DFT results

compound, space group, case, functional, specific surface energy [J m-2]
IrSn4, Ccce, "(110) surface, ending in Sn over Sn and Ir", DFT-r2SCAN, 0.8
SrTiSi3O9, P-6c2, "(0001) surface, ending in half a plane of SrTi over 3 O", DFT-r2SCAN, 1.8
SrAg2SnSe2S2, C2, "(20-1) surface, ending in half a plane of Sr over S", r2SCAN+rVV10, 0.5
C15 YIr2, Fd-3m, "(100) surface, ending in half a plane of Ir over Y", DFT-r2SCAN, 2.2
Y3CuSnS7, No. 173, "(10-10) surface, terminated by half a layer of Cu over S", DFT-r2SCAN, 0.6
SmCuP2, No. 139, "(001) surface, terminated by half a layer of P over Sm", DFT-r2SCAN, 1.1
MoPt2Si3, Pmc21, "(120) surface, ending in Si over Mo", DFT-r2SCAN, 1.9
Zr5Pb3O, No. 193, "(0001) surface, terminated by half a layer of Zr2O over Zr3Pb3", DFT-r2SCAN, 1.1
C2H6O6P2Pu, No. 14, "(100) surface, terminated by H over 2 H", r2SCAN+rVV10, 0.1
Au3Sn2Sb2, No. 12, "(20-1) surface, terminated by half a layer of Au over AuSb", r2SCAN+rVV10, 0.7
SrCu9Sn4, No. 140, "(001) surface, terminated by half a layer of Sr over 2 Cu", DFT-r2SCAN, 0.9
MnU2N3, No. 71, "(001) surface, terminated by N over U", DFT-r2SCAN, 1.6
CoAs2O6, No. 162, "(10-12) surface, terminated by O over As", r2SCAN+U, 0.9
Bi3(TeO6)(BO3), No. 173, "(11-20) surface, terminated by Bi over Bi and 2 O", DFT-r2SCAN, 0.7
MnCo2Ga3, No. 123, "(100) surface, terminated by half a layer of MnCo2 over 3 Ga", DFT-r2SCAN, 1.8
SrAgSeF, P4/nmm, "(101) surface, ending in Sr over AgF", DFT-r2SCAN, 0.7
Ba3Ga2N4, No. 52, "(111) surface, terminated by Ba over Ga and N", DFT-r2SCAN, 0.7
double perovskite Ca2MnWO6, -, "(001) surface, terminated by half a layer of Ca over O, O, O, MnW, O, O, O, 2 Ca and O", r2SCAN+U, 1.3
Ba3Lu2O6, No. 139, "(103) surface, terminated by Ba over 2 O", DFT-r2SCAN, 0.9
Y2(SO4)3, No. 167, "(10-14) surface, terminated by YO2 over O", DFT-r2SCAN, 0.6
Mg2MnTi3S8, No. 166, "(0001) surface, terminated by half a layer of Mn over Mg", DFT-r2SCAN, 0.5
La3CuN3, No. 123, "(110) surface, terminated by La3CuN3 over La3CuN3", DFT-r2SCAN, 0.8
Ti6O, P-31c, "(0001) surface, ending in half a plane of O over 3 Ti", DFT-r2SCAN, 2.1
Mg3Nb6O11, No. 164, "(0001) surface, terminated by half a layer of Mg over Mg and 3 O", DFT-r2SCAN, 1.6
PdSeO3, No. 11, "(100) surface, terminated by Se over 3 O", r2SCAN+rVV10, 0.7
LuAlO3, No. 74, "(121) surface, terminated by 2 O over O", DFT-r2SCAN, 1.5
ZnNbO3F, No. 12, "(001) surface, terminated by O over O and ZnNbF", DFT-r2SCAN, 0.7
AgRhF6, No. 2, "(10-1) surface, terminated by F over 2 F", DFT-r2SCAN, 0.2
NaUO2(BO3), No. 57, "(010) surface, terminated by O over U", DFT-r2SCAN, 0.8
Te2O3F2, No. 2, "(1-10) surface, terminated by O over O and TeF", r2SCAN+rVV10, 0.3
NiVO3, P-1, "(010) surface, ending in O over Ni", r2SCAN+U, 1.3
NdTe2Se, Cmcm, "(010) surface, ending in 2 Te over Nd", r2SCAN+rVV10, 0.2